Calculations on B absorbed interstitially just under the (111) surface of Al (energetically most favourable site 2.15–4.3 Å into the slab, at 2.0 B atoms per square nanometre) with r2SCAN+rVV10 on rescaled rev-vdW-DF2 geometries (remark: the same calculation in rev-vdW-DF2 missed its lab check on pure metals; reference state: a whole plane shifted sideways, so it may depend on the slab's size) yield an energy relative to B on the surface of -0.35 eV.